Relaxed structures from a DFT study of these cases:
- HfCl4 adsorbed on a full inhibitor layer of acetic acid (bound by AcOH + OH* → C2H3O2* + H2O; 4.5 per nm²) on hydroxylated monoclinic ZrO2(-111), with 4.5 bridging OH per nm²
- HfCl4 adsorbed on a full inhibitor layer of acetic acid (bound by AcOH + OH* → C2H3O2* + H2O; 4.5 per nm²), less one molecule per cell, on hydroxylated monoclinic ZrO2(-111), with 4.5 bridging OH per nm²
- the reaction [C2H3O2]* + HfCl4 → Cl* + [C2H3O2]HfCl3* at a full inhibitor layer of acetic acid (bound by AcOH + OH* → C2H3O2* + H2O; 4.5 per nm²), less one molecule per cell, on hydroxylated monoclinic ZrO2(-111), with 4.5 bridging OH per nm²
- the reaction O-H* + HfCl4 → O-HfCl3* + HCl at a full inhibitor layer of acetic acid (bound by AcOH + OH* → C2H3O2* + H2O; 4.5 per nm²), less one molecule per cell, on hydroxylated monoclinic ZrO2(-111), with 4.5 bridging OH per nm²

They can include metastable forms and reference structures, such as a clean host or a free molecule. Learned potentials proposed many of the starting structures, and made any amorphous part.

A slab (C12Cl4H24HfO84Zr36), relaxed in r2SCAN+rVV10 with the first 45 atoms held:
161
Lattice="11.9703 0 0 -4.9808 11.1149 0 0 0 27.5" pbc="T T F"
H 0.136 2.003 6.001
H 6.455 5.707 6.001
H 0.808 9.414 6
H 7.439 2.711 6.131
H 1.79 6.416 6.131
H -3.862 10.115 6.135
O -0.314 2.757 6.399
O 6.005 6.461 6.4
O 0.357 10.167 6.4
O 7.946 3.331 6.665
O 2.297 7.037 6.664
O -3.355 10.739 6.665
O 10.665 0.424 7.316
O 5.014 4.129 7.315
O -0.636 7.834 7.316
O 4.149 0.677 7.63
O 8.146 0.699 7.563
Zr 9.684 2.355 7.648
O -1.501 4.382 7.631
O 2.496 4.404 7.561
Zr 4.033 6.059 7.648
O -3.155 8.109 7.562
O 4.819 8.087 7.63
Zr -1.617 9.764 7.647
Zr 3.741 2.632 8.046
Zr -1.91 6.337 8.046
Zr 4.411 10.042 8.046
Zr 6.226 0.108 8.101
Zr 0.575 3.813 8.1
Zr 6.894 7.518 8.101
O 1.751 2.014 8.175
O 8.07 5.719 8.178
O 2.42 9.424 8.178
Zr 0.501 0.4 8.405
Zr 6.821 4.106 8.405
Zr 1.17 7.811 8.405
O 5.89 2.14 8.743
O 0.24 5.845 8.743
O 6.559 9.55 8.743
O -0.659 2.231 9.026
O 5.661 5.936 9.027
O 0.01 9.641 9.027
O 8.57 3.07 9.241
O 2.919 6.775 9.241
O -2.731 10.48 9.241
O 3.798 2.997 9.981
O -1.859 6.728 9.99
O 4.459 10.413 9.985
O 6.674 0.178 10.32
O 1.027 3.882 10.314
O 7.351 7.604 10.325
O 0.247 0.313 10.545
O 6.576 4.033 10.544
O 0.91 7.725 10.545
Zr 5.55 2.029 10.845
Zr -0.105 5.746 10.868
Zr 6.226 9.447 10.876
O -1.396 4.159 11.045
O 4.254 0.462 11.1
Zr 6.051 6.06 11.148
O 4.909 7.878 11.062
Zr -0.269 2.321 11.156
Zr 8.631 3.546 11.23
Zr 0.401 9.745 11.171
Zr 2.959 7.239 11.262
Zr -2.69 10.925 11.282
O 9.74 1.733 11.392
O 4.094 5.442 11.388
O -1.55 9.139 11.386
Zr 8.45 0.142 11.583
Zr 2.778 3.886 11.556
Zr -2.844 7.596 11.618
O 1.821 1.838 11.881
O 8.138 5.598 11.876
O 2.447 9.263 11.895
O 7.307 1.989 12.067
O 1.644 5.69 12.1
O -4.008 9.398 12.116
O 4.56 2.965 12.417
O 5.21 10.35 12.441
O -1.128 6.584 12.452
O -0.2 2.733 13.187
O 6.131 6.492 13.184
O 0.373 10.099 13.247
O 8.932 3.625 13.399
O 3.28 7.296 13.442
O -2.347 10.983 13.502
O 2.458 3.758 13.632
O 8.036 0.026 13.688
O -3.003 7.623 13.784
Zr 7.822 5.442 13.94
Zr 1.543 1.746 13.975
Zr 2.173 9.093 14.009
Zr 7.702 2.054 14.237
O 0.245 0.202 14.325
O 6.569 3.908 14.289
O 0.848 7.535 14.25
Zr 4.548 3.328 14.365
Zr 2.067 5.702 14.411
O 5.756 1.512 14.538
Zr -1.063 6.854 14.484
Zr -3.705 9.501 14.534
Zr 5.178 10.722 14.459
O 0.05 5.126 14.584
O 6.378 8.859 14.588
O 9.728 1.614 14.73
Zr -1.357 3.541 14.709
Zr 4.971 7.309 14.736
O 4.163 5.29 14.847
Zr -0.61 11.108 14.762
O 9.55 5.363 15.047
O 3.936 9.148 15.04
O 3.296 1.792 15.086
O 6.909 6.383 15.7
O -1.863 9.636 15.71
O 1.16 9.923 15.74
O 0.576 2.726 15.769
O 2.561 6.993 16.137
O 1.986 4.373 16.308
O 7.891 2.607 16.362
O 8.361 7.817 16.526
C 1.176 3.493 16.64
O 5.635 10.814 16.585
C 7.688 6.775 16.659
O 9.969 3.304 16.799
O -4.238 10.131 16.818
C 1.197 10.701 16.789
O 5.25 0.397 16.901
O 4.614 7.188 16.924
C 3.379 7.013 17.115
Cl -0.804 7.11 17.072
C 8.841 2.875 17.162
H 3.252 10.932 17.237
C 6.638 10.583 17.303
H 7.316 4.937 17.607
Hf -2.219 9.307 17.742
C 2.337 10.588 17.729
C 7.727 5.909 17.862
H 2.485 9.541 17.985
C 0.818 3.332 18.078
Cl 2.697 0.541 18.295
H 0.269 2.414 18.254
H 8.74 5.846 18.255
H 0.198 4.191 18.351
C 2.845 6.82 18.492
H 7.115 0.053 18.624
C 8.604 2.672 18.628
H 2.728 5.742 18.636
H 7.105 6.369 18.632
H 1.855 7.267 18.585
H 1.723 3.355 18.682
C 6.467 10.835 18.768
H 10.77 0.562 18.89
H 8.923 1.659 18.883
H 7.546 2.755 18.867
H 9.199 3.37 19.213
H 3.535 7.204 19.24
Cl -0.284 9.312 19.193
H 5.994 9.951 19.203
H -4.565 11.008 19.28
Cl -3.519 8.454 19.568

A slab (C12Cl4H24HfO84Zr36), relaxed in r2SCAN+rVV10 with the first 45 atoms held:
161
Lattice="11.9703 0 0 -4.9808 11.1149 0 0 0 27.5" pbc="T T F"
H 0.136 2.003 6.001
H 6.455 5.707 6.001
H 0.808 9.414 6
H 7.439 2.711 6.131
H 1.79 6.416 6.131
H -3.862 10.115 6.135
O -0.314 2.757 6.399
O 6.005 6.461 6.4
O 0.357 10.167 6.4
O 7.946 3.331 6.665
O 2.297 7.037 6.664
O -3.355 10.739 6.665
O 10.665 0.424 7.316
O 5.014 4.129 7.315
O -0.636 7.834 7.316
O 4.149 0.677 7.63
O 8.146 0.699 7.563
Zr 9.684 2.355 7.648
O -1.501 4.382 7.631
O 2.496 4.404 7.561
Zr 4.033 6.059 7.648
O -3.155 8.109 7.562
O 4.819 8.087 7.63
Zr -1.617 9.764 7.647
Zr 3.741 2.632 8.046
Zr -1.91 6.337 8.046
Zr 4.411 10.042 8.046
Zr 6.226 0.108 8.101
Zr 0.575 3.813 8.1
Zr 6.894 7.518 8.101
O 1.751 2.014 8.175
O 8.07 5.719 8.178
O 2.42 9.424 8.178
Zr 0.501 0.4 8.405
Zr 6.821 4.106 8.405
Zr 1.17 7.811 8.405
O 5.89 2.14 8.743
O 0.24 5.845 8.743
O 6.559 9.55 8.743
O -0.659 2.231 9.026
O 5.661 5.936 9.027
O 0.01 9.641 9.027
O 8.57 3.07 9.241
O 2.919 6.775 9.241
O -2.731 10.48 9.241
O 3.796 3.007 9.99
O -1.845 6.717 9.982
O 4.457 10.414 9.986
O 6.669 0.183 10.327
O 1.038 3.892 10.33
O 7.345 7.606 10.313
O 0.246 0.311 10.542
O 6.568 4.027 10.544
O 0.912 7.728 10.541
Zr 5.525 2.057 10.891
Zr -0.083 5.734 10.865
Zr 6.207 9.452 10.867
O -1.398 4.169 11.043
O 4.246 0.453 11.083
Zr -0.264 2.333 11.15
O 4.908 7.881 11.053
Zr 8.627 3.537 11.234
Zr 6.048 6.052 11.151
Zr 0.401 9.75 11.161
Zr 2.958 7.248 11.259
Zr -2.68 10.933 11.26
O 9.743 1.729 11.385
O 4.098 5.455 11.402
O -1.553 9.137 11.402
Zr 8.439 0.155 11.584
Zr 2.822 3.876 11.614
Zr -2.854 7.571 11.567
O 8.133 5.579 11.848
O 1.822 1.838 11.866
O 2.437 9.277 11.891
O 7.307 1.986 12.088
O 1.656 5.71 12.116
O -4.009 9.393 12.103
O -1.108 6.624 12.438
O 4.548 2.925 12.477
O 5.198 10.337 12.45
O -0.211 2.753 13.169
O 6.134 6.507 13.181
O 0.416 10.154 13.251
O 8.943 3.619 13.4
O 3.263 7.376 13.436
O -2.331 10.958 13.49
O 8.049 0.039 13.687
O 2.436 3.77 13.675
O -3.116 7.517 13.683
Zr 1.532 1.753 13.938
Zr 7.818 5.432 13.927
Zr 2.186 9.14 14.007
O 0.245 0.183 14.199
O 6.549 3.886 14.203
Zr 7.694 2.056 14.267
O 0.842 7.591 14.304
Zr -3.698 9.446 14.322
Zr 2.026 5.744 14.393
Zr -1.107 6.926 14.432
O 0.025 5.166 14.533
Zr 5.212 10.743 14.458
Zr 4.547 3.38 14.582
O 6.403 8.845 14.579
O 5.778 1.449 14.688
Zr -1.345 3.582 14.695
Zr 4.953 7.324 14.71
Zr -0.609 11.114 14.736
O 9.745 1.606 14.774
O 4.119 5.378 14.751
O 3.274 1.751 14.993
O -2.419 5.397 15.015
O 3.948 9.192 15.076
O -1.648 9.087 15.285
O 0.604 2.722 15.734
O 6.931 6.318 15.749
O 1.115 10.004 15.848
O 2.581 7.027 16.169
O 8.003 2.802 16.292
O 1.89 4.47 16.287
C 1.244 3.465 16.602
O 8.428 7.686 16.591
O -3.838 10.111 16.569
O 5.988 10.761 16.573
C 7.628 6.726 16.743
O 10.09 3.369 16.829
O 4.662 7.179 16.895
C 8.931 2.976 17.136
Cl 4.906 3.48 17.084
C 3.441 6.938 17.107
C 1.205 9.661 17.091
Cl -0.837 6.672 17.197
H 3.336 9.691 17.216
C 7.067 10.562 17.159
Hf -1.877 8.933 17.303
Cl 3.645 0.255 17.403
O 0.248 9.156 17.708
C 2.468 9.979 17.81
H 2.49 11.069 17.912
C 1.185 3.033 18.025
H 6.789 5.216 17.975
C 7.486 6.047 18.054
H 1.968 2.28 18.16
H 0.216 2.588 18.237
H 8.48 5.727 18.376
H 3.224 5.455 18.536
C 3.005 6.525 18.47
C 8.633 2.681 18.575
H 1.937 6.684 18.602
C -4.846 10.831 18.629
H 1.392 3.87 18.686
H 8.985 1.666 18.784
H 7.56 2.726 18.756
H 7.141 6.773 18.794
H 2.478 9.525 18.797
H 1.112 0.077 18.939
H 11.32 0.42 18.895
H 9.179 3.359 19.228
H 3.591 7.035 19.233
H 6.948 9.892 19.158
Cl -2.535 8.677 19.593

A slab (C12H24O84Zr36), relaxed in r2SCAN+rVV10 with the first 45 atoms held:
156
Lattice="11.9703 0 0 -4.9808 11.1149 0 0 0 27.5" pbc="T T F"
H 0.136 2.003 6.001
H 6.455 5.707 6.001
H 0.808 9.414 6
H 7.439 2.711 6.131
H 1.79 6.416 6.131
H -3.862 10.115 6.135
O -0.314 2.757 6.399
O 6.005 6.461 6.4
O 0.357 10.167 6.4
O 7.946 3.331 6.665
O 2.297 7.037 6.664
O -3.355 10.739 6.665
O 10.665 0.424 7.316
O 5.014 4.129 7.315
O -0.636 7.834 7.316
O 4.149 0.677 7.63
O 8.146 0.699 7.563
Zr 9.684 2.355 7.648
O -1.501 4.382 7.631
O 2.496 4.404 7.561
Zr 4.033 6.059 7.648
O -3.155 8.109 7.562
O 4.819 8.087 7.63
Zr -1.617 9.764 7.647
Zr 3.741 2.632 8.046
Zr -1.91 6.337 8.046
Zr 4.411 10.042 8.046
Zr 6.226 0.108 8.101
Zr 0.575 3.813 8.1
Zr 6.894 7.518 8.101
O 1.751 2.014 8.175
O 8.07 5.719 8.178
O 2.42 9.424 8.178
Zr 0.501 0.4 8.405
Zr 6.821 4.106 8.405
Zr 1.17 7.811 8.405
O 5.89 2.14 8.743
O 0.24 5.845 8.743
O 6.559 9.55 8.743
O -0.659 2.231 9.026
O 5.661 5.936 9.027
O 0.01 9.641 9.027
O 8.57 3.07 9.241
O 2.919 6.775 9.241
O -2.731 10.48 9.241
O 3.8 3.004 9.987
O -1.844 6.726 9.979
O 4.461 10.431 9.983
O 6.681 0.189 10.323
O 1.03 3.897 10.314
O 7.339 7.6 10.308
O 0.243 0.32 10.541
O 6.565 4.017 10.54
O 0.916 7.726 10.544
Zr 5.553 2.031 10.852
Zr -0.091 5.743 10.859
Zr 6.207 9.456 10.877
O -1.403 4.173 11.033
O 4.249 0.465 11.062
Zr 6.047 6.044 11.149
O 4.911 7.868 11.052
Zr -0.271 2.334 11.163
Zr 8.626 3.546 11.241
Zr 0.407 9.748 11.165
Zr 2.964 7.237 11.268
Zr -2.688 10.944 11.263
O 9.748 1.739 11.422
O 4.092 5.434 11.399
O -1.544 9.146 11.418
Zr 8.449 0.15 11.598
Zr 2.778 3.88 11.575
Zr -2.874 7.59 11.552
O 8.127 5.575 11.843
O 1.815 1.861 11.86
O 2.473 9.258 11.886
O 7.309 2 12.104
O 1.643 5.695 12.116
O -3.996 9.401 12.077
O 4.559 2.931 12.446
O -1.113 6.63 12.438
O 5.175 10.313 12.443
O -0.181 2.85 13.178
O 6.115 6.463 13.18
O 0.487 10.219 13.194
O 8.958 3.674 13.44
O 3.306 7.314 13.46
O -2.343 11.032 13.467
O -3.178 7.491 13.636
O 8.079 0.05 13.707
O 2.463 3.765 13.656
Zr 7.851 5.471 13.948
O 0.209 0.209 14.036
Zr 1.529 1.741 13.954
Zr 2.232 9.129 14.003
O 0.887 7.598 14.243
Zr 7.713 2.064 14.288
O 6.574 3.9 14.31
Zr 4.558 3.313 14.395
Zr 2.055 5.723 14.42
Zr -1.112 7.06 14.382
Zr -3.628 9.44 14.383
Zr 5.237 10.757 14.465
O 6.414 8.867 14.579
O 5.777 1.49 14.709
Zr -1.311 3.651 14.713
O 0.065 5.243 14.714
Zr 5.013 7.32 14.729
Zr -0.636 11.022 14.703
O 9.764 1.65 14.777
O 4.149 5.289 14.886
O -1.525 9.069 14.956
O 3.287 1.755 15.096
O -2.378 5.497 15.08
O 3.976 9.163 15.075
O 0.595 2.711 15.739
O 6.909 6.38 15.73
O 1.218 9.982 15.767
O 2.473 6.967 16.239
O -3.721 10.541 16.313
O 7.96 2.631 16.426
O 2.004 4.34 16.363
O 8.343 7.972 16.37
C 1.358 3.317 16.609
C 7.667 6.974 16.616
O 6.03 10.812 16.569
O 10.038 3.365 16.828
O 4.577 7.164 16.919
C 0.803 10.374 16.914
C -4.771 10.671 17.015
O -0.294 10.969 16.977
C 3.359 6.946 17.146
C 8.958 2.82 17.183
H 2.05 1.764 17.828
H 2.687 9.997 17.832
C 1.443 2.666 17.95
H 7.974 5.302 17.869
C 7.666 6.344 17.973
C 1.639 10.093 18.117
H 0.446 2.364 18.27
H 6.64 6.346 18.348
H 1.309 9.141 18.54
C -4.608 10.568 18.508
H 9.192 1.296 18.607
C 8.852 2.337 18.602
C 2.946 6.635 18.555
H 1.911 3.324 18.678
H 1.864 6.629 18.655
H 8.332 6.872 18.65
H 3.327 5.639 18.794
H 7.138 9.529 18.771
H -3.584 10.779 18.809
H 7.819 2.362 18.944
H 1.496 10.869 18.866
H 11.632 0.091 19.03
H 3.404 7.341 19.249
H 9.5 2.913 19.26

A slab (C10Cl4H22HfO83Zr36), relaxed in r2SCAN+rVV10 with the first 45 atoms held:
156
Lattice="11.9703 0 0 -4.9808 11.1149 0 0 0 27.5" pbc="T T F"
H 0.136 2.003 6.001
H 6.455 5.707 6.001
H 0.808 9.414 6
H 7.439 2.711 6.131
H 1.79 6.416 6.131
H -3.862 10.115 6.135
O -0.314 2.757 6.399
O 6.005 6.461 6.4
O 0.357 10.167 6.4
O 7.946 3.331 6.665
O 2.297 7.037 6.664
O -3.355 10.739 6.665
O 10.665 0.424 7.316
O 5.014 4.129 7.315
O -0.636 7.834 7.316
O 4.149 0.677 7.63
O 8.146 0.699 7.563
Zr 9.684 2.355 7.648
O -1.501 4.382 7.631
O 2.496 4.404 7.561
Zr 4.033 6.059 7.648
O -3.155 8.109 7.562
O 4.819 8.087 7.63
Zr -1.617 9.764 7.647
Zr 3.741 2.632 8.046
Zr -1.91 6.337 8.046
Zr 4.411 10.042 8.046
Zr 6.226 0.108 8.101
Zr 0.575 3.813 8.1
Zr 6.894 7.518 8.101
O 1.751 2.014 8.175
O 8.07 5.719 8.178
O 2.42 9.424 8.178
Zr 0.501 0.4 8.405
Zr 6.821 4.106 8.405
Zr 1.17 7.811 8.405
O 5.89 2.14 8.743
O 0.24 5.845 8.743
O 6.559 9.55 8.743
O -0.659 2.231 9.026
O 5.661 5.936 9.027
O 0.01 9.641 9.027
O 8.57 3.07 9.241
O 2.919 6.775 9.241
O -2.731 10.48 9.241
O 3.802 2.997 9.987
O -1.853 6.721 9.987
O 4.465 10.429 9.982
O 6.686 0.197 10.331
O 1.022 3.896 10.312
O 7.345 7.595 10.312
O 0.243 0.313 10.538
O 6.566 4.015 10.535
O 0.912 7.724 10.548
Zr 5.555 2.035 10.853
Zr -0.103 5.753 10.882
Zr 6.211 9.444 10.869
O -1.405 4.172 11.044
O 4.255 0.464 11.059
Zr -0.269 2.327 11.14
Zr 6.051 6.042 11.147
O 4.914 7.87 11.058
Zr 8.625 3.565 11.247
Zr 0.41 9.742 11.171
Zr -2.675 10.941 11.246
Zr 2.964 7.237 11.275
O 9.741 1.755 11.429
O 4.088 5.433 11.383
O -1.545 9.138 11.421
Zr 8.456 0.149 11.595
Zr 2.778 3.885 11.566
Zr -2.859 7.553 11.588
O 1.811 1.859 11.841
O 8.104 5.572 11.873
O 2.478 9.261 11.883
O 7.318 2.021 12.113
O 1.64 5.689 12.108
O -3.984 9.388 12.077
O 4.567 2.947 12.449
O 5.197 10.333 12.432
O -1.138 6.614 12.471
O -0.191 2.798 13.163
O 6.087 6.428 13.173
O 0.478 10.19 13.194
O -2.336 11.062 13.437
O 8.959 3.758 13.516
O 3.281 7.306 13.452
O 2.436 3.745 13.638
O 8.075 0.031 13.696
O -3.185 7.448 13.712
Zr 1.546 1.751 13.939
Zr 7.757 5.512 14.039
Zr 2.225 9.111 14.011
O 0.234 0.215 14.103
O 0.855 7.581 14.199
Zr 7.696 2.031 14.276
Zr -3.642 9.483 14.291
Zr 4.544 3.305 14.405
O 6.584 3.853 14.419
Zr 2.017 5.714 14.406
Zr -1.103 7.092 14.478
O 6.415 8.85 14.506
Zr 5.236 10.716 14.46
O -0.016 5.178 14.591
O 5.762 1.459 14.653
O 9.792 1.631 14.718
Zr -1.301 3.559 14.669
Zr -0.634 11.021 14.703
Zr 5.003 7.311 14.769
O 4.112 5.26 14.852
O -1.6 9.09 14.924
O 3.277 1.754 15.11
O 3.971 9.161 15.08
O -2.478 5.538 15.429
O 6.755 6.386 15.659
O 0.549 2.69 15.758
O 1.179 9.945 15.756
O 2.498 6.964 16.157
O 1.944 4.357 16.308
O -3.819 10.165 16.341
O 7.94 2.017 16.475
H 6.598 5.964 16.519
O 5.996 10.753 16.547
C 1.325 3.332 16.604
O 9.696 3.358 16.772
O 4.559 7.124 16.931
C 0.729 10.293 16.911
O -0.351 10.925 16.941
C 7.138 10.511 17.027
C 3.338 6.889 17.116
Cl -0.482 6.954 17.08
C 8.891 2.41 17.176
Hf 9.407 5.549 17.491
H 1.951 1.763 17.853
H 2.553 9.875 17.912
C 1.447 2.728 17.959
Cl 7.252 4.586 18.141
C 1.486 9.922 18.132
H 9.673 0.816 18.239
Cl 8.477 7.595 18.181
H 0.45 2.553 18.365
H 1.149 8.926 18.431
C 9.15 1.748 18.479
H 1.807 6.355 18.523
C 2.88 6.521 18.489
C -4.669 10.604 18.515
H 2.014 3.375 18.624
H 3.412 5.614 18.784
H -3.622 10.562 18.8
H -0.165 0.391 18.895
H 1.27 10.618 18.94
H 8.204 1.499 18.955
H 6.787 9.747 18.957
H 9.766 2.364 19.129
H 3.18 7.299 19.193
Cl -1.335 4.812 19.405

A slab (C10Cl4H22HfO83Zr36), relaxed in r2SCAN+rVV10 with the first 45 atoms held:
156
Lattice="11.9703 0 0 -4.9808 11.1149 0 0 0 27.5" pbc="T T F"
H 0.136 2.003 6.001
H 6.455 5.707 6.001
H 0.808 9.414 6
H 7.439 2.711 6.131
H 1.79 6.416 6.131
H -3.862 10.115 6.135
O -0.314 2.757 6.399
O 6.005 6.461 6.4
O 0.357 10.167 6.4
O 7.946 3.331 6.665
O 2.297 7.037 6.664
O -3.355 10.739 6.665
O 10.665 0.424 7.316
O 5.014 4.129 7.315
O -0.636 7.834 7.316
O 4.149 0.677 7.63
O 8.146 0.699 7.563
Zr 9.684 2.355 7.648
O -1.501 4.382 7.631
O 2.496 4.404 7.561
Zr 4.033 6.059 7.648
O -3.155 8.109 7.562
O 4.819 8.087 7.63
Zr -1.617 9.764 7.647
Zr 3.741 2.632 8.046
Zr -1.91 6.337 8.046
Zr 4.411 10.042 8.046
Zr 6.226 0.108 8.101
Zr 0.575 3.813 8.1
Zr 6.894 7.518 8.101
O 1.751 2.014 8.175
O 8.07 5.719 8.178
O 2.42 9.424 8.178
Zr 0.501 0.4 8.405
Zr 6.821 4.106 8.405
Zr 1.17 7.811 8.405
O 5.89 2.14 8.743
O 0.24 5.845 8.743
O 6.559 9.55 8.743
O -0.659 2.231 9.026
O 5.661 5.936 9.027
O 0.01 9.641 9.027
O 8.57 3.07 9.241
O 2.919 6.775 9.241
O -2.731 10.48 9.241
O 3.799 2.995 9.984
O -1.85 6.724 9.988
O 4.458 10.419 9.984
O 6.675 0.184 10.32
O 1.026 3.885 10.316
O 7.351 7.606 10.322
O 0.247 0.318 10.539
O 6.571 4.022 10.547
O 0.912 7.725 10.544
Zr 5.556 2.033 10.849
Zr -0.097 5.746 10.873
Zr 6.205 9.45 10.868
O 4.254 0.458 11.066
O -1.401 4.169 11.055
O 4.91 7.878 11.058
Zr -0.276 2.331 11.16
Zr 6.06 6.048 11.157
Zr 0.397 9.74 11.163
Zr 8.621 3.558 11.257
Zr 2.966 7.228 11.265
Zr -2.678 10.947 11.251
O 9.733 1.749 11.397
O 4.097 5.425 11.386
O -1.552 9.143 11.407
Zr 8.447 0.162 11.585
Zr 2.779 3.877 11.564
Zr -2.849 7.564 11.595
O 1.804 1.848 11.878
O 8.14 5.589 11.88
O 2.456 9.265 11.88
O 7.297 1.987 12.098
O 1.647 5.685 12.1
O -4 9.411 12.092
O 4.538 2.903 12.442
O 5.214 10.391 12.433
O -1.106 6.616 12.458
O -0.214 2.752 13.195
O 6.113 6.464 13.16
O 0.395 10.155 13.24
O 8.937 3.634 13.446
O 3.297 7.291 13.432
O -2.34 11.013 13.465
O 2.45 3.755 13.64
O 8.05 0.032 13.684
O -3.08 7.555 13.729
Zr 1.53 1.769 13.98
Zr 7.8 5.47 14.017
Zr 2.232 9.088 13.976
O 6.54 3.865 14.21
O 0.87 7.584 14.22
O 0.243 0.223 14.33
Zr 7.699 2.053 14.289
Zr -3.731 9.498 14.295
Zr 4.546 3.321 14.388
Zr 2.067 5.716 14.41
O 6.358 8.863 14.415
Zr -1.08 6.936 14.48
Zr 5.177 10.728 14.461
O 0.054 5.183 14.608
Zr -1.354 3.59 14.726
Zr -0.628 11.072 14.734
O 5.758 1.476 14.756
O 9.713 1.612 14.815
O 4.15 5.269 14.847
Zr 5.024 7.286 14.758
O 3.961 9.142 15.049
O 3.289 1.75 15.09
O -2.384 5.437 15.066
O -1.874 9.307 15.424
O 6.811 6.372 15.621
O 1.311 10.038 15.722
O 0.562 2.754 15.764
O 2.577 6.977 16.145
O 7.879 2.825 16.346
O 1.998 4.368 16.321
H 7.196 6.592 16.488
C 1.156 3.516 16.645
O -4.18 9.584 16.592
O 5.788 10.558 16.587
O 9.982 3.418 16.807
C 0.919 10.181 16.915
O 4.618 7.205 16.953
Cl -0.409 7.374 17.039
C 3.395 6.959 17.124
O -0.276 10.596 17.054
C 8.802 3.146 17.158
C 6.713 9.995 17.196
Hf -2.156 9.25 17.509
H 2.785 9.596 17.736
Cl 2.23 0.458 18.019
C 0.75 3.384 18.074
Cl 8.526 7.23 18.106
C 1.822 9.979 18.066
H 0.157 2.491 18.238
H 0.16 4.271 18.323
C 2.897 6.622 18.489
C 8.467 3.257 18.612
H 3.063 5.55 18.626
H 1.83 6.812 18.575
H 1.95 10.945 18.561
H 1.639 3.376 18.702
H 6.005 8.774 18.732
C 6.519 9.736 18.654
H 7.498 2.816 18.83
H 1.335 9.322 18.789
H 8.445 4.32 18.866
H 5.879 10.514 19.064
H 9.253 2.8 19.212
H 7.444 9.671 19.219
H 3.467 7.152 19.25
Cl -1.203 9.148 19.725

A slab (C10Cl4H22HfO83Zr36), relaxed in r2SCAN+rVV10 with the first 45 atoms held:
156
Lattice="11.9703 0 0 -4.9808 11.1149 0 0 0 27.5" pbc="T T F"
H 0.136 2.003 6.001
H 6.455 5.707 6.001
H 0.808 9.414 6
H 7.439 2.711 6.131
H 1.79 6.416 6.131
H -3.862 10.115 6.135
O -0.314 2.757 6.399
O 6.005 6.461 6.4
O 0.357 10.167 6.4
O 7.946 3.331 6.665
O 2.297 7.037 6.664
O -3.355 10.739 6.665
O 10.665 0.424 7.316
O 5.014 4.129 7.315
O -0.636 7.834 7.316
O 4.149 0.677 7.63
O 8.146 0.699 7.563
Zr 9.684 2.355 7.648
O -1.501 4.382 7.631
O 2.496 4.404 7.561
Zr 4.033 6.059 7.648
O -3.155 8.109 7.562
O 4.819 8.087 7.63
Zr -1.617 9.764 7.647
Zr 3.741 2.632 8.046
Zr -1.91 6.337 8.046
Zr 4.411 10.042 8.046
Zr 6.226 0.108 8.101
Zr 0.575 3.813 8.1
Zr 6.894 7.518 8.101
O 1.751 2.014 8.175
O 8.07 5.719 8.178
O 2.42 9.424 8.178
Zr 0.501 0.4 8.405
Zr 6.821 4.106 8.405
Zr 1.17 7.811 8.405
O 5.89 2.14 8.743
O 0.24 5.845 8.743
O 6.559 9.55 8.743
O -0.659 2.231 9.026
O 5.661 5.936 9.027
O 0.01 9.641 9.027
O 8.57 3.07 9.241
O 2.919 6.775 9.241
O -2.731 10.48 9.241
O 3.794 2.995 9.99
O -1.841 6.723 9.981
O 4.463 10.43 9.987
O 6.684 0.185 10.331
O 1.028 3.9 10.32
O 7.34 7.608 10.306
O 0.243 0.323 10.535
O 6.558 4.01 10.538
O 0.918 7.725 10.55
Zr 5.546 2.037 10.868
Zr -0.092 5.747 10.875
Zr 6.205 9.454 10.872
O -1.407 4.172 11.039
O 4.913 7.871 11.048
O 4.253 0.464 11.065
Zr -0.272 2.334 11.148
Zr 6.044 6.049 11.132
Zr 8.623 3.543 11.235
Zr 0.413 9.742 11.174
Zr -2.679 10.957 11.246
Zr 2.968 7.238 11.279
O 9.745 1.736 11.422
O 4.094 5.436 11.386
O -1.549 9.149 11.414
Zr 8.454 0.137 11.603
Zr 2.792 3.88 11.585
Zr -2.859 7.575 11.56
O 8.108 5.574 11.811
O 1.793 1.87 11.865
O 2.484 9.255 11.898
O 7.311 1.988 12.106
O 1.653 5.697 12.122
O -3.993 9.408 12.064
O 4.555 2.937 12.466
O -1.121 6.627 12.454
O 5.195 10.315 12.46
O -0.222 2.822 13.182
O 6.088 6.45 13.181
O 0.481 10.166 13.199
O 8.936 3.684 13.446
O -2.348 11.059 13.431
O 3.321 7.323 13.477
O -3.192 7.478 13.649
O 8.095 0.03 13.72
O 2.439 3.748 13.658
Zr 7.764 5.472 13.923
Zr 1.525 1.764 13.962
Zr 2.248 9.112 14.03
O 0.208 0.225 14.075
O 0.884 7.581 14.245
Zr 7.668 2.024 14.278
Zr -3.629 9.478 14.263
O 6.567 3.844 14.354
Zr 2.044 5.722 14.414
Zr -1.087 7.077 14.437
Zr 4.528 3.302 14.464
Zr 5.243 10.733 14.498
O 5.743 1.435 14.619
O 0.014 5.188 14.604
O 6.45 8.83 14.594
Zr -1.345 3.604 14.668
Zr -0.648 11.012 14.695
O 9.755 1.659 14.841
O 4.139 5.286 14.833
Zr 5.045 7.293 14.801
O -1.596 9.063 14.919
O 3.247 1.726 15.102
O -2.463 5.519 15.14
O 4.004 9.148 15.106
O 0.48 2.733 15.811
O 7.076 6.215 15.773
O 1.197 9.955 15.769
O 2.505 6.962 16.202
O 1.932 4.371 16.298
O -3.72 10.298 16.273
O 7.764 2.107 16.514
C 1.117 3.515 16.65
O 6.083 10.809 16.561
O 9.351 3.644 16.755
O 4.596 7.063 16.932
C 0.694 10.255 16.914
O -0.391 10.878 16.926
Hf 8.533 5.841 16.995
C -4.703 10.683 16.981
C 3.368 6.879 17.137
C 8.708 2.586 17.169
Cl -0.973 6.668 17.248
Cl 4.72 3.135 17.34
H 5.766 3.837 17.762
H 2.458 9.729 17.978
H 9.853 1.111 18.068
C 0.827 3.336 18.103
C 1.389 9.836 18.157
H -0.155 2.895 18.251
Cl 8.141 7.802 18.263
C 9.165 1.898 18.404
H 0.979 8.863 18.44
C -4.433 10.985 18.425
H 1.583 2.664 18.518
C 2.916 6.545 18.521
H 0.902 4.295 18.61
H 1.835 6.616 18.605
H -3.364 11.056 18.61
H 0.031 0.778 18.726
H 3.226 5.515 18.718
Cl 7.316 4.626 18.753
H 8.321 1.421 18.898
H 7.135 10.162 19.018
H 1.183 10.541 18.96
H 9.675 2.578 19.081
H 3.42 7.181 19.248
